DFT results

trigonal indium tungsten selenide In<sub>3</sub>W<sub>4</sub>Se<sub>11</sub> (space group #150) by vdW-DF3-opt2 → ρ 7.57 g/cm^3, formation energy ΔE<sub>cp</sub> relative to the most competing phases 23 meV atom⁻¹
orthorhombic In<sub>4</sub>Zn<sub>5</sub>As<sub>4</sub>Te<sub>5</sub> (space group #44) by r2SCAN+rVV10 → ρ 5.65 g/cm^3, cohesive energy of the solid 2.88 eV per atom
NdSm2Ta3O12 (space group P21/c) by r2SCAN → ρ 8.35 g/cm^3, formation energy ΔE<sub>cp</sub> relative to the most competing phases 17 meV atom⁻¹
Ba2ZnMoO6 (space group Fm-3m) by r2SCAN → ρ 6.62 g/cm^3, formation energy ΔE<sub>cp</sub> relative to the most competing phases -6 meV atom⁻¹, cohesive energy of the solid 5.41 eV per atom
trigonal Zr<sub>8</sub>Si<sub>2</sub>C<sub>7</sub> (space group #164) by r2SCAN → ρ 6.14 g/cm^3, cohesive energy of the solid 7.27 eV per atom, Fermi-level density of states 0.231 per eV per atom
tetragonal cesium mercury tin selenide Cs<sub>2</sub>HgSnSe<sub>4</sub> (space group #132) by r2SCAN+rVV10 → ρ 5.74 g/cm^3, formation energy ΔE<sub>cp</sub> relative to the most competing phases 28 meV atom⁻¹, cohesive energy of the solid 2.96 eV per atom
rhombohedral HgMg<sub>3</sub>Cu<sub>3</sub>SbO<sub>8</sub> (space group #166) by r2SCAN+rVV10 → ρ 6.19 g/cm^3, formation energy ΔE<sub>cp</sub> relative to the most competing phases 20 meV atom⁻¹, cohesive energy of the solid 4.51 eV per atom
monoclinic titanium dioxide (space group #12) by r2SCAN+U → ρ 3.76 g/cm^3, formation energy ΔE<sub>cp</sub> relative to the most competing phases 21 meV atom⁻¹; vs lab value: TiO2 (phase not stated): density = 4.26 g/cm³ (theoretical density)
α-TeO2 (space group P41212) by r2SCAN → ρ 5.86 g/cm^3, formation energy ΔE<sub>cp</sub> relative to the most competing phases -63 meV atom⁻¹, cohesive energy of the solid 3.71 eV per atom; vs lab value: density = 5.9 g/cm³ (paratellurite, single crystal, 293 K), cohesive energy = 241.8 kcal/mol
YN (space group F-43m) by r2SCAN → ρ 4.68 g/cm^3, cohesive energy of the solid 6.12 eV per atom; vs lab value: YN (Fm-3m): density = 5.89 g/cm³ (X-ray density), cohesive energy = 1197 kJ/mol (heats of formation)
rhombohedral Re-Pt compound RePt<sub>3</sub> (space group #166) by r2SCAN → ρ 21.27 g/cm^3, cohesive energy of the solid 6.21 eV per atom, Fermi-level density of states 1.052 per eV per atom
monoclinic titanium oxide Ti<sub>17</sub>O<sub>32</sub> (space group #12) by r2SCAN → ρ 3.98 g/cm^3, formation energy ΔE<sub>cp</sub> relative to the most competing phases 23 meV atom⁻¹, cohesive energy of the solid 6.76 eV per atom, Fermi-level density of states 0.10 per eV per atom